DFT results

Q: What does r2SCAN give for the (100) surface of Ca8Ta11PO38 (space group P2)?
A: The γ_surf is 0.93 J/m².

Q: What does r2SCAN give for the lead zirconate (010) surface (space group Amm2, No. 38)?
A: The γ_surf is 1.17 J/m².

Task: estimate the r2SCAN result for the Pb₂TmSbO₆ (112) surface (space group C2/c, No. 15).
Answer: γ_surf 1.06 J/m²

Q: What does r2SCAN give for the (110) surface of Cu3NbO4 (space group I-42m)?
A: The γ_surf is 0.23 J/m².

Task: estimate the r2SCAN result for the Hf₃ZrO (0001) surface (space group R3, No. 146).
Answer: γ_surf 1.86 J/m²

Q: What does r2SCAN+rVV10 give for the Ba₂BiInSe₅ (001) surface (space group Cmc2₁, No. 36)?
A: The γ_surf is 0.72 J/m².

Q: What does r2SCAN give for the (211) surface of Sc2Ni2Sn (space group P4/mbm) (no spin)?
A: The γ_surf is 1.42 J/m².

Task: estimate the r2SCAN result for the (01-11) surface of MoCr7 (space group R-3m) (no spin).
Answer: γ_surf 3.62 J/m²

Task: estimate the r2SCAN result for the Ta₂NbRu₃ (100) surface (space group Pmma, No. 51).
Answer: γ_surf 2.24 J/m²

Q: What does r2SCAN+rVV10 give for the Cu₂HgGeTe₃S (11-2) surface (space group Cm, No. 8)?
A: The γ_surf is 0.51 J/m².

Task: estimate the r2SCAN result for the Ag₂₄VSb₇S₃₂ (110) surface (space group Cm, No. 8).
Answer: γ_surf 0.19 J/m²

Q: What does r2SCAN+rVV10 give for the (101) surface of TiTe3 (space group P21/m)?
A: The γ_surf is 0.26 J/m².